First-principles data

We ran r2SCAN+rVV10 shifted to the HSE06 gap on SrGa2Se4 (Cccm) and found that its refractive index at 589 nm (along a) is 2.71, its refractive index at 589 nm (along b) is 2.48 and its refractive index at 589 nm (along c) is 2.48.
When monoclinic K3Y2NpTe6 (C2/m, no. 12) is calculated with r2SCAN+rVV10 shifted to the HSE06 gap, the refractive index at 589 nm (perpendicular to the ab plane) is 2.46, the refractive index at 589 nm (along b) is 2.72 and the refractive index at 589 nm (along a) is 2.88.
We ran r2SCAN shifted to the HSE06 gap on rhombohedral Rb4TlY3O8 (R-3m, no. 166) and found that its refractive index at 589 nm (across c) is 2.00 and its refractive index at 589 nm (along c) is 1.89.
We ran r2SCAN+rVV10 shifted to the HSE06 gap on rhombohedral K2AgIrCl6 (R-3, no. 148) and found that its refractive index at 589 nm (across c) is 2.11 and its refractive index at 589 nm (along c) is 2.09.
When monoclinic BaAsS2 (C2, no. 5) is calculated with r2SCAN+rVV10 shifted to the HSE06 gap, the refractive index at 589 nm (along b) is 2.60, the refractive index at 589 nm (nearly perpendicular to the ab plane) is 2.66 and the refractive index at 589 nm (at 3° from a) is 2.96.
When orthorhombic Ba4RhIr2O10 (Cmc2_1, no. 36) is calculated with r2SCAN shifted to the HSE06 gap, the refractive index at 589 nm (along a) is 2.44, the refractive index at 589 nm (along b) is 4.25 and the refractive index at 589 nm (along c) is 4.56.
We ran r2SCAN+rVV10 shifted to the HSE06 gap on monoclinic K3PmHo2S6 (C2/m, no. 12) and found that its refractive index at 589 nm (perpendicular to the ab plane) is 2.17, its refractive index at 589 nm (along b) is 2.31 and its refractive index at 589 nm (along a) is 2.31.
When Rb2PaCl4F2 (C2/m) is calculated with r2SCAN+rVV10 shifted to the HSE06 gap, the refractive index at 589 nm (at 47° from c) is 1.59, the refractive index at 589 nm (at 37° from a) is 1.65 and the refractive index at 589 nm (along b) is 1.66.
When monoclinic Cs7Fe4S8 (Cc, no. 9) is calculated with r2SCAN+rVV10 shifted to the HSE06 gap, the refractive index at 589 nm (at 17° from a) is 2.36, the refractive index at 589 nm (along b) is 2.38 and the refractive index at 589 nm (at 45° from c) is 2.41.
When monoclinic Rb3Ce2AcS6 (C2/m, no. 12) is calculated with r2SCAN+rVV10 shifted to the HSE06 gap, the refractive index at 589 nm (perpendicular to the ab plane) is 1.95, the refractive index at 589 nm (along b) is 2.05 and the refractive index at 589 nm (along a) is 2.05.
We ran r2SCAN shifted to the HSE06 gap on monoclinic LiBrF4 (C2/c, no. 15) and found that its refractive index at 589 nm (along b) is 1.57, its refractive index at 589 nm (at 37° from c) is 1.65 and its refractive index at 589 nm (at 11° from a) is 1.82.
When monoclinic TiCl3 (C2/c, no. 15) is calculated with r2SCAN+U+rVV10 shifted to the HSE06 gap, the refractive index at 589 nm (at 25° from c) is 1.91, the refractive index at 589 nm (at 3° from b) is 1.98 and the refractive index at 589 nm (at 26° from a) is 2.10.